When the reaction SiH3(NSi2H6)(g) + e⁻ → SiH3⁺(g) + NSi2H6(g) + 2e⁻ is calculated with B2GP-PLYP-D3(BJ)//ωB97X-D3(BJ) (remark: not checked against measurements), the reaction threshold energy from thermochemistry at 0 K is 12.72 eV.

When the band of the antisymmetric C-H stretch of CH3 bonded to N (mixed with the antisymmetric C-H stretch of CH3 bonded to C; the higher in wavenumber of 2 such; 6 modes per cell) at the reacting site after the step Hf(NEtMe)4 → Hf(NEtMe)3* + NEtMe* on pristine Si(100) in the p(2×2) asymmetric-dimer structure (simulation cell of 1.2 nm²) is calculated with r2SCAN+rVV10 (remark: the product may have lower forms), the harmonic wavenumber of the lowest mode in the band is 3015 cm-1, the maximum harmonic wavenumber among the band's modes is 3107 cm-1, the harmonic vibrational frequency for an electric field normal to the surface is 3059 cm-1 and the harmonic wavenumber for an electric field parallel to the surface is 3067 cm-1.

When Al-site Zn in α-Al2O3 in #167 (q = -1, defect density 1×10²⁰ cm⁻³, without phonon-carrier scattering) is calculated with HSE06 (partly with r2SCAN force constants) + T-matrix and Boltzmann transport (remark: the same calculation in r2SCAN missed its lab check on dopants that give free carriers; the defect's scattering is probably a little low), the average inverse relaxation time for phonon-defect scattering at 2 THz (force-constant change ΔK only) is 0.12 ns⁻¹, the average inverse relaxation time for phonon-defect scattering at 3 THz (force-constant change ΔK only) is 0.63 ns⁻¹, the average inverse relaxation time for phonon-defect scattering at 4 THz (force-constant change ΔK only) is 2.2 ns⁻¹, the average inverse relaxation time for phonon-defect scattering at 6 THz (force-constant change ΔK only) is 31 ns⁻¹, the average inverse relaxation time for phonon-defect scattering at 8 THz (force-constant change ΔK only) is 65 ns⁻¹ and the average inverse relaxation time for phonon-defect scattering at 12 THz (force-constant change ΔK only) is 99 ns⁻¹.

When a vacuum-separated HfO2 (010) slab containing 6 cation planes and constructed from the non-centrosymmetric orthorhombic structure (space group Pca2_1) (polar c axis, coverage of 2 H2O per 26 Å² on each face) is calculated with one-shot HSE06 on r2SCAN+rVV10 orbitals and geometries (remark: not checked against measurements; sensitive to the arrangement of H; the k-mesh can miss a band edge), the depth of the bulk conduction band minimum below the mean vacuum level of the two faces is 1.75 eV.

When a Zn atom (neighbours O at 1.83, 1.90 and 1.92 Å; nearest metal Zn at 2.83 Å; 2.49 Å from the defect) at an O vacancy (charge +2; the missing O was bonded to 2 In and 2 Zn; nearest metals Zn at 1.9 Å, In at 2.2 Å, In at 2.3 Å, Zn at 2.5 Å and In at 3.6 Å) in a-InGaZnO (In:Ga:Zn = 3:1:2) is calculated with r2SCAN ΔSCF (remark: not checked against measurements; a learned potential made the glass; without the cell's charged background, about 0.2 eV higher per unit of positive charge), the Zn 2p core-level binding energy shift relative to the Zn average in the defect-free film is 0.51 eV.

When an In atom (bonded to 5 O; 3.94 Å from the defect) at an O vacancy holding two H (charge 0; as one H on metal and a hydroxyl; the missing O was bonded to 3 In; nearest metals In at 2.0 Å, In at 2.1 Å, In at 2.3 Å, Zn at 3.0 Å and Zn at 3.2 Å) in amorphous InGaZnO4 is calculated with HSE06 on r2SCAN geometries (remark: such values missed their lab check, which had only other elements; a learned potential made the glass; it may ionize in a larger cell; includes a lasting rearrangement of the glass), the ¹¹⁵In quadrupolar coupling constant C_Q is 308 MHz.

When a single Al adatom on Ti(0001) (unreacted with the surface) is calculated with RPBE (remark: the same calculation in r2SCAN+rVV10 missed its lab check; the slab's magnetism may be an artefact), the adatom binding energy Eb, free-atom reference (positive = bound) is 3.26 eV.

We ran ωB97M-V/SMD//B3LYP-D4 on the aqueous cleavage of the Sn-O bond of Sn(OH)3-OSn(OH)3 (a cluster model of SnO2) by water (2 further explicit waters, in pure water, hydrolysis) (remark: this method missed its lab check; rough, as its top isn't a saddle; the metal has fewer neighbors than in many solids, so may react far more easily than its film; the metal may hold too few waters; ωB97M-V's barriers on metals are below measured ones; forms with a further bridge, which can be much lower, were left out) and found that its Gibbs free energy of activation ΔG‡ at 25 °C for the greatest climb from the reactants or any previously reached minimum is 42.6 kJ mol⁻¹ and its log10 of the Eyring rate constant per bond (s⁻¹) in pure water at 25 °C is 5.3.